DFT results

Crystal & Case & Theory & Remark & Disproportionation energy U_eff for 2 D^q → D^(q+1) + D^(q−1), q = -1 [eV] \\
\hline
a Si vacancy near the interface of SiO2 on relaxed Si0.75Ge0.25(001) & 3.8 Å into the Si0.75Ge0.25 from interface 1, at a site bonded to 1 Ge + 3 Si & r2SCAN & one site in one model; includes a wider rearrangement of the stack; the carrier is trapped on other atoms nearby; its rebonding leaves an atom further out short of a bond; the defect moves or rebonds away from this site; not converged with the cell's size; the same calculation in HSE06 missed its lab check & 0.00 \\